gaseous TiCl(NH2)2⁻, triplet, anion of: diamidochlorotitanium
functional: ωB97X-D3(BJ)
remark: a ground state's spin is unsure
Hirshfeld charge on Ti: 0.12 e
Hirshfeld charge on Cl: -0.44 e
lowest Hirshfeld group charge among the amido ligands: -0.35 e
highest sum of Hirshfeld atomic charges within one amido ligand: -0.33 e
Hirshfeld N_α − N_β for the Ti atom: 1.86
Hirshfeld N_α − N_β for the Cl atom: 0.05

splitting of surface-bound CH₃OH into surface-bound CH₃O and H on the molybdenum (110) surface already carrying 2.3 cyclopentadienyl ligands per square nanometer, lateral cell area: 1.75 nm²
functional: optB88-vdW//rev-vdW-DF2
remark: not checked against measurements
energy change of the surface reaction, each species adsorbed on its own: -1.52 eV

gas-phase reaction [Hf(SiH3)4]2 → 2 Hf(SiH3)4
functional: a collision-limit estimate on ωB97M-V//PBE0-D3(BJ)
remark: not checked against measurements
upper bound on log10(k∞/s⁻¹) at 200 °C: -22.8
upper bound on log10(k∞/s⁻¹) at 300 °C: -14.4
upper bound on log10(k∞/s⁻¹) at 400 °C: -8.6

t-Hf₀.₅Zr₀.₅O₂ (001) slab in vacuum (P42/nmc, 6 cation layers), top and bottom each with 1 replacement(s) of one O by 2 F per 26 Å² cell, alternating atomic layers of Hf and Zr, (hkl) in the 3.6 × 3.6 × 5.2 Å setting
functional: r2SCAN on r2SCAN+rVV10 geometries
remark: not checked against measurements; the film left that phase as it relaxed, and what it became depends on the search
excess energy normalised to surface area, averaged over both sides, taking the crystal and free HF and H₂O at 0 K as zero: -0.381 J m-2
formation energy relative to bulk monoclinic P21/c and gas-phase HF and H₂O at 0 K: 12.2 meV per cation
formation energy of the F-substituted slab from the clean slab and HF with loss of H₂O, per O replaced by 2 F (negative if favourable): -2.892 eV
magnitude of the vacuum-level step across the film: 0.00 eV

amorphous SiCN:H dielectric whose H atomic fraction is 39% (represented by Si₃₆N₂₂C₂₈H₅₄), reaction Si-C + H2 → Si-H + H-C of one molecule with one Si-C bond, scissile bond of 1.92 Å chosen to give a low-energy transition structure, attacked Si center bearing 2 N and 2 C, departing C bearing 1 H and 3 Si, angled 93°, 102° and 146° from that bond
functional: r2SCAN+rVV10
remark: barely checked against measurements; the glass is a bond-switching model; other bonds change too; probably about 0.2 eV too low, to judge by coupled cluster on molecules
transition-state energy relative to the gas-phase molecule and pristine glass: 1.75 eV
E_act with respect to the molecule's most favorable state next to the bond: 1.86 eV

gas-phase reaction TaMeF4 → TaF4 + Me
functional: r2SCAN-D4//PBE0-D3(BJ)
bond dissociation enthalpy (BDE) at 298 K: 278.2 kJ/mol

silicon, Se–Sb defect pair (Se_Si–Sb_Si), total magnetization (μB): 0 for q = +1, 1 for q = 0
functional: HISS
remark: it has rearranged away from the named sites; such values missed their lab check
vertical luminescence energy for conduction-band electron capture, initial defect charge +1: 0.06 eV
E_abs for electron photoemission to the conduction band from q = 0 (vertical): 0.15 eV
vertical luminescence energy for valence-band hole capture, initial defect charge 0: 1.27 eV
optical ionization energy (vertical) for hole detrapping from charge +1: 1.36 eV

the gas-phase dissociative electron attachment e⁻ + Ta(CF3)F4 → TaF4 + CF3⁻
functional: ωB97M-V//ωB97X-D3(BJ)
remark: not checked against measurements
thermodynamic threshold energy at 0 K: 0.93 eV

wz-GaN with a cation-site B concentration of 16.7%, (0001) monodomain film, in-plane biaxial strain 0%, a single quasi-random Ga₄₀B₈N₄₈ configuration
functional: DFT (LDA)
remark: the same calculation in r2SCAN+rVV10 missed its lab check; functionals disagree widely
substrate-clamped piezoelectric constant d33,f in the out-of-plane direction: -3.83 pm/V

non-crystalline In–Ga–Zn oxide with [In]:[Ga]:[Zn] = 3:1:2, O atom (bonded to 2 In and 2 Zn; 1.90 Å from the defect) at interstitial H (charge -1; as a hydroxyl; nearest metals Zn at 2.3 Å, Zn at 2.5 Å, In at 2.6 Å, In at 2.6 Å and In at 2.9 Å)
functional: DFT (r2SCAN)
remark: such values missed their lab check; a learned potential made the glass; it may ionize in a larger cell; metals trap two of the electrons, and in HSE06 such forms are almost never as stable as charge +1
¹⁷O C_Q: -2.16 MHz
electric-field-gradient (EFG) asymmetry η: 0.78

disilicon dinitride oxide [Cmc2₁, orthorhombic], vacancy–N defect pair (V_O–N_O), charge +2, spin 1/2, about Cs symmetry, nucleus: N with 3 Si at 1.71 to 1.73 Å, 2.67 Å from the atom with the most spin, mean of 2 alike
functional: PBEsol on HSE06 geometries
¹⁴N isotropic hyperfine coupling constant: 7.72 MHz
¹⁴N anisotropic hyperfine constant b (A∥ = a + 2b): 4.16 MHz
¹⁴N nuclear quadrupole coupling constant: -1.58 MHz
spin-up minus spin-down electron count in the atom's Voronoi cell: 0.079 electrons

non-crystalline In–Ga–Zn oxide with [In]:[Ga]:[Zn] = 3:1:1, Ga atom (bonded to 6 O; to 4 O without the defect; 2.32 Å from the defect) at interstitial H (charge -1; as a hydroxyl; nearest metals Ga at 2.3 Å, In at 2.5 Å, In at 2.5 Å, In at 2.8 Å and Ga at 2.9 Å)
functional: HSE06 on r2SCAN geometries
remark: such values missed their lab check; a learned potential made the glass; it may ionize in a larger cell; metals trap two of the electrons, and in HSE06 such forms are almost never as stable as charge +1; includes a lasting rearrangement of the glass
nuclear quadrupole coupling constant C_Q of ⁷¹Ga: -12.1 MHz